With binary-encounter-Bethe (BEB) theory on G0W0 levels//ωB97X-D3(BJ), we obtain for gaseous SiF(OH)3 (name: fluorotrihydroxysilane) (remark: not checked against measurements) a total ionization cross section at an incident electron energy of 15 eV of 0.345 Å², a total ionization cross section at an incident electron energy of 20 eV of 1.88 Å², a total ionization cross section at an incident electron energy of 30 eV of 4.79 Å², a total ionization cross section at an incident electron energy of 50 eV of 7.79 Å², a total ionization cross section at an incident electron energy of 70 eV of 8.90 Å² and a total ionization cross section at an incident electron energy of 100 eV of 9.24 Å².
With PBEsol ΔSCF on r2SCAN+rVV10 geometries, we obtain for a C atom (bonded to 3 C; 3.0 Å above the adsorbate-free surface's top heavy atom) of intact adsorbed Mg(EtCp)2 on hydroxylated α-Al2O3(0001) slab carrying 15.3 bridging OH groups per square nanometer of surface (θ = 0.73 nm⁻²) (remark: its lab check passed, but had no case like this; partly dissociated, with a bond stretched by over 18%) a BE(C 1s) relative to E_vac of the surface prior to adsorption (single-line experimental calibration) of 287.15 eV.
With DFT-r2SCAN, we obtain for a Ga atom (bonded to 4 O; to 5 O without the defect; 2.38 Å from the defect) at an O vacancy (charge 0; the missing O was bonded to 2 Ga and 1 Zn; nearest metals Zn at 1.5 Å, Ga at 1.9 Å, Ga at 2.4 Å, Ga at 2.9 Å and Zn at 3.2 Å) in amorphous gallium-zinc oxide (1:2 Ga:Zn) (remark: such values missed their lab check; a learned potential made the glass; includes a lasting rearrangement of the glass) a ⁷¹Ga quadrupole coupling C_Q (eQV_zz/h) of 30.6 MHz and an EFG asymmetry parameter η of 0.12.
Calculations on the reaction Br(g) → Br(surface) on initially bare CoSi2(111), ending in a Si-Co-Si trilayer, after adsorbing 12.8 Br per nm² (1.10 nm² cell) with r2SCAN+rVV10 (remark: not checked against measurements; a rebuilt layer, which a real surface needn't reach) yield an average reaction energy from zero to this coverage of -2.66 eV.